With DFT (r2SCAN), we obtain for Ga$_3$Pd$_{12}$Sn (space group P4/mmm, no. 123) a first-neighbor distance r(Pd–Ga) of 2.73 Å, a Pd–Pd nearest-neighbor distance of 2.73 Å and a first-neighbor distance r(Pd–Sn) of 2.78 Å.
With DFT (r2SCAN), we obtain for BaN$_2$SrZn (space group I4mm, no. 107) an electron DOS mass m$_{de}$ of 1.5 m₀, a conduction band effective density of states N$_c$ at 300 K of 4.4e+19 cm⁻³, an energy separation between the two lowest conduction bands of 1.24 eV, a valence-band hole effective mass of 0.98 m₀, a hole density-of-states effective mass of 2.2 m₀ and a 300 K effective density of valence-band states N$_V$ of 8.1e+19 cm⁻³.
Calculations on CuLi$_8$N$_3$ (space group C2/m, no. 12) with DFT (r2SCAN) yield an electron effective mass of 0.32 m₀.
With DFT (r2SCAN), we obtain for GePd$_8$ (space group I4/mmm, no. 139) a Pd–Pd nearest-neighbor distance of 2.70 Å and a first-neighbor distance r(Pd–Ge) of 2.72 Å.